Calculated properties

triclinic Ga₃Cu₃S₄O₂ in P1̄ by r2SCAN → hole mass (harmonic mean over directions) 1.316 m_e
beta-HgB₄O₇, Ga on the Hg site, site fraction 1/4 by WC → net spin moment of the cell 1 μB, largest spin moment on one atom 0.608 μB
(100)-oriented tetragonal WHf₂Si₂ surface in P4/mbm, thickness t = 9.9 Å by HSE06 → theoretical band gap 0.00 eV
Ta4Cr3C7 in R3, F substituting for C (site 3 of 3), 14.3% F by HSE06 → density of states within about 0.4 eV of the Fermi level 0.211 states/eV per atom, spin polarisation near the Fermi level 16.45 %, net spin moment of the cell 7.191 μB, largest spin moment on one atom 2.519 μB
Ag3Cu3Al in R3m, In substituting for Ag (site 3 of 3), 1 in 12 by r2SCAN → density of states within about 0.4 eV of the Fermi level 0.276 states/eV per atom
tetragonal GaZn₂Sc₃ in P4/mmm, neutral H at an interstitial site, calculated in a cell of 24 atoms by HISS → density of states within about 0.4 eV of the Fermi level 0.417 states/eV per atom
cubic CsB₃H₃ in Fm3̄m, neutral Cs interstitial, calculated in a cell of 28 atoms by WC → theoretical widest gap near the Fermi level 3.377 eV, theoretical gap between filled and empty levels 0.000 eV
α-MoNiO₄ in C2/m, Ru on the Ni site (site 1 of 2), site fraction 1/4 by HSE06 → theoretical widest gap near the Fermi level 2.101 eV, theoretical gap between filled and empty levels 2.101 eV, net spin moment of the cell 6 μB, largest spin moment on one atom 1.729 μB; vs measured: undoped MoNiO4 (C2/m): band gap = 2.2 eV
(112̄0)-oriented rhombohedral ZrBaO₃ surface in R3̄c, thickness t = 11.8 Å by r2SCAN → surface energy 1.32 J/m²
CdCa₂O₃, slab cut parallel to the (001) plane, slab thickness ca. 10 Å, Miller indices {110} referred to the underlying cubic lattice by HSE06 → electron affinity 1.54 eV
AgInTeSe in Pc by PBEsol → formation energy -0.28 eV per atom
tetragonal Cu₃Au₄ in I4/mmm, neutral Au on the Cu site (13-fold site), calculated in a cell of 35 atoms by r2SCAN+SOC → density of states within about 0.4 eV of the Fermi level 0.289 states/eV per atom